Computed values

PBEsol (partly with r2SCAN force constants) + T-matrix and Boltzmann transport predicts that Sr incorporated on the C sublattice in 3C-silicon carbide (q = +4, defect density 1×10²⁰ cm⁻³, RTA at 300 K, without phonon-carrier scattering) (remark: the same calculation in r2SCAN missed its lab check on dopants that give free carriers; the defect's scattering is probably a little low; from a small supercell, whose images affect the defect strongly; rough, as an atom is too loosely held to be harmonic) has a 50% accumulation frequency of the lattice thermal conductivity of 3.9 THz and a phonon MFP Λ at κ_cum/κL = 50% of 400 nm. PBEsol (partly with r2SCAN force constants) + T-matrix and Boltzmann transport predicts that substitutional Ti in diamond (carbon) (BTE-RTA at 300 K, neutral defect density of 1e20 cm^-3) (remark: the same calculation in r2SCAN missed its lab check; from a small supercell, whose images affect the defect strongly) has a 50% accumulation frequency of the lattice thermal conductivity of 4.9 THz and a phonon MFP Λ at κ_cum/κL = 50% of 1900 nm.